Calculated properties

rev-vdW-DF2 run on TaMoSe4 (P-6m2), S substituting for Se (next to 3 Mo), 1 in 16 finished: electronic density of states near the Fermi level (within about 0.4 eV) = 0.365 states/eV per atom
DFT (PBEsol) run on CrSn2(0001) slab (No. 180), film 12.4 angstroms in thickness finished: calculated VBM–CBM gap = 0.00 eV
RPBE+D3 run on wurtzite zinc oxide(10-10) slab (No. 186), film 5.6 angstroms in thickness finished: conduction band minimum below the vacuum level = 4.26 eV [experiment: electron affinity = 4.6 eV (single crystal, (10-10) face, sputtered and annealed, extrapolated to time zero after annealing, ARUPS)]
DFT (PBE) run on tantalum carbide (TaC), (11-20) surface slab, ca. 8 Å thick, outermost tantalum exchanged for vanadium finished: average nearest-neighbour interatomic distance = 2.099 Å, separation of the outermost nuclei along the surface normal = 5.535 Å, nearest-neighbour distance from a substitution site to the rest of the slab = 1.942 Å